Calculated properties

Within HSE06+D3, PbAsO$_{3}$Cl (R$\bar{3}$, rhombohedral) is found to have a formation enthalpy of -1.3 eV per atom.

Within r2SCAN+rVV10, Pb$_{2}$CdO$_{3}$ (P$\bar{3}$, trigonal) is found to have a formation enthalpy of -1.1 eV per atom.

Experiment gives Sn (Fd-3m) a formation enthalpy of -2.09 kJ/mol (grey, 298 K, relative to white Sn). Within PBE, α-tin (Fd$\bar{3}$m, cubic) is found to have a formation enthalpy of 0.0 eV per atom.

Within r²SCAN, HfCu$_{2}$Si$_{2}$ (P4/nmm, tetragonal) is found to have a formation enthalpy of -0.3 eV per atom.

Be$_{2}$(BO$_{3}$)(OH) (P2$_{1}$, monoclinic) was studied in r2SCAN+rVV10, where its formation enthalpy equals -2.6 eV per atom.

LaPdGe (P4/nmm, tetragonal) was studied in r²SCAN, where its formation enthalpy equals -0.9 eV per atom.

MnP-type tungsten phosphide was studied in PBE, where its formation enthalpy equals -0.4 eV per atom.

Within r2SCAN+rVV10, SrLa$_{2}$C$_{6}$ (Fmmm, orthorhombic) is found to have a formation enthalpy of -0.3 eV per atom.